formula, space group, case, method, remark, result
alpha-GaN, -, "Ga on the N site, net spin 2 μB at charge 0 and 1 μB at charge -1", HISS, "the carrier changes its orbital on the way; such barriers missed their lab check, and real ones can be far lower", "Marcus electron-capture barrier, q = 0 0.08 eV"
monoclinic HfO2, -, "Au on the Hf site, net spin 0 μB at charge -3 and 1 μB at charge -4", HSE06, "it has rearranged away from the named sites; one charge is never the lowest (negative U); the host also self-traps holes; from an extrapolated curve; such barriers missed their lab check, and real ones can be far lower", "non-radiative hole-capture barrier by Marcus theory, starting from charge state -4 2.06 eV"
diamond cubic Si, Fd-3m, "O–Se complex (O_{i}–Se_{Si}), net spin 1 μB at charge +1 and 0 μB at charge 0", HISS, "other motions may carry the capture; such barriers missed their lab check, and real ones can be far lower", "Marcus electron-capture barrier, q = +1 0.05 eV"
InGaZnO4, P2/m, "H–vacancy complex (H_{i}–V_{O}), with its cations ordered, on the O site with 3 In + 1 Zn neighbours at a mean 2.12 Å, net spin 1 μB at charge +2 and 0 μB at charge +1, in a metastable form at charge +1", HISS, "one charge is never the lowest (negative U); the pair isn't bound at some charges; one vibration describes it poorly; such barriers missed their lab check, and real ones can be far lower", "Marcus electron-capture barrier, q = +2 0.00 eV; E_b,p (classical, CC diagram, q = +1 before capture) 0.62 eV; non-radiative hole-capture barrier by Marcus theory, starting from charge state +1 0.56 eV"
4H-SiC, -, "Ir at an interstitial site, net spin 0 μB at charge +1 and 1 μB at charge 0", HISS, "other motions may carry the capture; such barriers missed their lab check, and real ones can be far lower", "Marcus electron-capture barrier, q = +1 0.26 eV"
alpha-Ge, -, "Ni substitutional, net spin 1 μB at charge -1 and 2 μB at charge -2", r²SCAN, "the spin is unsure; other motions may carry the capture; such barriers missed their lab check, and real ones can be far lower", "non-radiative hole-capture barrier by Marcus theory, starting from charge state -2 0.64 eV"
sapphire (Al2O3), -, "Al vacancy, net spin 2 μB at charge -1 and 1 μB at charge -2, in a metastable form at charge -1", HISS, "such barriers missed their lab check, and real ones can be far lower", "non-radiative hole-capture barrier by Marcus theory, starting from charge state -2 0.04 eV"
beta-Si3N4, P6_3/m, "Ir on the Si site, net spin 1 μB at charge 0 and 2 μB at charge -1", HISS, "the spin is unsure; such barriers missed their lab check, and real ones can be far lower", "Marcus electron-capture barrier, q = 0 2.30 eV; non-radiative hole-capture barrier by Marcus theory, starting from charge state -1 1.62 eV"